Calculated properties

When huntite-type B4O12Sc3Y(10-11) (terminated by O over O and B, from the bulk band edges) is calculated with DFT (r2SCAN), the E_vac − E_VBM is 7.4 eV.
We ran r²SCAN+rVV10 on ordered Mg0.125Cd0.875Te(210) (space group F-43m, #216) (terminated by a half layer of Te over 4 Cd, from the bulk band edges) and found that its E_vac − E_VBM is 6.0 eV.
When the (241) surface of Ca3MgTe4 (space group Cmmm) (ending in CaMgTe2 (out of Ca3MgTe4) over Ca3MgTe4, from the bulk band edges) is calculated with hybrid DFT (HSE06), the E_vac − E_VBM is 5.2 eV.
When the (20-1) surface of Zn2O(SO4) (space group C2/m) (ending in O over 2 Zn, from the bulk band edges) is calculated with DFT (r2SCAN), the E_vac − E_VBM is 8.0 eV.